Calculated properties

Crystal & Space group & Functional & Real part of the dielectric constant at a wavelength of 633 nm & Imaginary relative permittivity (2nk) at 633 nm \\
\hline
Pd$_{5}$Si$_{3}$ & C2/c & r²SCAN & -3.0 & 19 \\
Sn$_{3}$Ca$_{2}$Sr$_{5}$N$_{2}$ & Cmmm & r²SCAN & 6.9 & 11 \\